B₂O₆U, substitutional silicon impurity at the boron site in a sheet, 1-in-6 replacement by GGA-PBEsol => unit-cell edge length a 4.292 Å, b lattice parameter 13.04 Å, thickness t measured between outermost atomic centres 3.549 Å, doped-site bond distance d_avg, averaged over the 3 nearest neighbours 1.563 Å, per-atom area change ΔA/A0 5.714 %
NaO(110) slab (Cmce), thickness t = 8.6 Å by N12-SX => ionization potential (IP) 4.15 eV
Mo₂S₃Se₅V₂ (P3m1) by r²SCAN+D3(BJ) => unit-cell edge length a 3.261 Å, lattice parameter c 25.17 Å
CoTi₂(100) slab (I4/mcm), thickness t = 11.6 Å by HSE => DOS near EF (about ±0.2 eV) 0.671 states/eV per atom
Mg₃O₈Zn₅ (Fmm2), substitutional copper impurity at the magnesium site (site 2 of 2), 1-in-6 replacement by r²SCAN+D3(BJ) => net spin magnetisation per cell 1 μB, largest atomic spin magnetic moment 0.667 μB
FeHO₂ (P1), substitutional zinc impurity at the iron site (site 2 of 2), 1-in-16 replacement by r²SCAN+rVV10 => unit-cell edge length a 3.078 Å, b lattice parameter 3.810 Å, lattice parameter c 6.393 Å, doped-site bond distance d_avg, averaged over the 6 nearest neighbours 2.109 Å, ΔV_atom/V_atom -0.175 %
CaNiSrZn (R3m) by HSE => theoretical energy gap 0.00 eV
Ge₃Sn(110) slab (Pmm2), 7.1 Å layer with hydrogen surface passivation by r²SCAN => electron affinity 3.45 eV